[LDA] Re3WS4Se4 in R3m, #160: DOS near EF (about ±0.4 eV) = 0.392 states/eV per atom
[PBEsol] Ni2GeSi in P2_1/m, #11, Co at the Ni position (Co(Ni)) (site 1 of 2), 25% Co: DOS near EF (about ±0.4 eV) = 0.311 states/eV per atom
[optB88-vdW] TaMoSe4 (tantalum molybdenum selenide), Cl at the Se position (Cl(Se)) (next to 1 Mo and 2 Ta) in a sheet, 1 in 24: DOS near EF (about ±0.4 eV) = 0.444 states/eV per atom
[PBE] Al-Fe-Co-Ni compound Al3FeCo2Ni2 in I4mm, #107, neutral Ni vacancy (V(Ni)), 32-atom cell: DOS near EF (about ±0.4 eV) = 0.555 states/eV per atom, near-EF spin polarization = -15.91 %, total spin magnetic moment of the cell = 19.46 μ_B, maximum local spin moment = 2.747 μ_B